Simulation summary

Compound	System	Theory	Remark	Result
CH3C(O)O + O → CH2C(O)O + OH reaction with all species adsorbed on Ru(10-15)	-	harmonic transition-state theory on RPBE//rev-vdW-DF2	the barrier may be too low, as DFT didn't follow the whole path	log10 of the forward rate constant in s⁻¹ at 200 °C, per site at unit coverages -11.0; log10 of the forward rate constant in s⁻¹ at 300 °C, per site at unit coverages -7.0; log10 of the forward rate constant in s⁻¹ at 400 °C, per site at unit coverages -4.3; log10 of the reverse rate coefficient in s⁻¹ per surface site at 300 °C, for unit coverages of the reacting species 2.2
diamond cubic silicon	Mo interstitial (Mo_i), ground-state configuration along the migration path	hybrid DFT (HSE06)	the same calculation in r2SCAN missed its lab check	relaxation volume ΔV_rel of the 0 charge state 2.8 Å³
HF2⁻-induced Ge–Ge cleavage of Ge(OH)3-GeH3 in water (cluster model for Ge)	associative attack at 1 molar etchant, with 3 more water molecules included explicitly	r2SCAN-D4/SMD//B3LYP-D4	this method missed its lab check; the change with temperature is unreliable; ωB97M-V's barriers for Ge and SiGe are far above those from measured etch rates	log10 of the reaction rate per bond in 1/s from the Eyring equation at 80 °C with 1 M etchant -7.3
amorphous SiO2 with 4.1×10¹⁴ OH/cm²	reaction O-H* + AlMe2(OiPr) → O-AlMe2* + iPrOH (AlMe2(OiPr) = isopropoxodimethylaluminium) at a full inhibitor layer of acetic acid (bound by AcOH + OH* → C2H3O2* + H2O; 3.4 per nm²), less one molecule per cell,, 1.45 nm² surface unit cell	rev-vdW-DF2//r2SCAN+rVV10	not checked against measurements; one patch of a glass that a learned potential made; the slab has a lower form	transition-state energy relative to the separated reactants -0.86 eV; energy barrier with respect to the adsorbed state 0.39 eV; reaction energy from the separated reactants to the adsorbed products -1.71 eV; ΔE_r for non-interacting reactants going to non-interacting products -0.72 eV